r2SCAN run on underdense amorphous InGaZnO₄ of density 4.75 g/cm³, O atom (bonded to 2 In and 1 Zn; 3.55 Å from the defect) at an O vacancy holding two H (charge 0; as two H on metals; the missing O was bonded to 2 In and 1 Zn; nearest metals In at 2.1 Å, In at 2.5 Å, Zn at 2.5 Å, Zn at 2.6 Å and Zn at 3.7 Å) (remark: not checked against measurements; a learned potential made the glass; with the core hole its sign may differ) finished: initial-state contribution to the O 1s binding energy shift from the average over O atoms in the defect-free film = -0.24 eV, defect-induced initial-state shift in the O 1s binding energy of the same atom = 0.04 eV